Calculated properties

Crystal; Space group; System; Functional; Perpendicular strain ε⊥ along the (0001) normal [%]
ScMg2Se3F; P-6m2; +1.5% biaxial strain in the (0001) plane; DFT (PBEsol); -0.899